Simulation summary

Q: What does DD-RSH-CAM give for a Na atom occupying a Zr lattice site (NaZr) in HfZrO4 (HZO) (No. 65)?
A: The off-center distance of the Na dopant, charge state +1 is 0.29 Å.